Computed values

With PBEsol, we obtain for Cd substituting for Zn in LaPd4ZnAl2 (space group R-3m) (1 in 4) a substitution energy of 0.88 eV. With r2SCAN, we obtain for the (010) surface of HfZr2MoC4 (space group C2/m) (4.8 Å film) a density of states within about 0.2 eV of the Fermi energy of 0.372 states/eV per atom.